RbClO4 (I41/amd) by r²SCAN+rVV10 -> enthalpy of formation -0.78 eV atom⁻¹; vs experimental value: RbClO4 (Pnma): formation enthalpy = -437.19 kJ/mol (298 K)
Pb2Mn3O8 (C2/m) by r²SCAN+U+rVV10 -> net magnetic moment μ 0.69 μ_B/atom
Sc₈B₈N₃Cl (P3m1) by DFT (r2SCAN) -> flatness of the crystal's equilibrium form 3.33, fractional area of the dominant set of symmetry-equivalent faces on the Wulff polyhedron 62 %, area-weighted mean surface energy from the Wulff construction 1.28 J m⁻², formation energy ΔE_f for a 5 nm crystallite -1.195 eV atom⁻¹
RaSi5PN9 (Pmn21) by DFT (r2SCAN) -> K_0 197 GPa
cobalt beryllium silicide (CoBe₄Si) (F4̄3m) by DFT (PBEsol) -> volume 8.3 Å³ per atom
mercury beryllium selenide (Hg₄BeSe₅) (I4̄) by HSEsol -> net magnetic moment μ 0.00 μ_B/atom
FeSbO₄ (iron(III) antimonate) (P4̄2₁m) by hybrid DFT (HSE06) -> volume 11.0 Å³ per atom
La2SiO4Se (Pbcm), (100) surface by r²SCAN+rVV10 -> ionisation potential from a semi-local functional 5.77 eV, electron affinity at the semilocal level 2.83 eV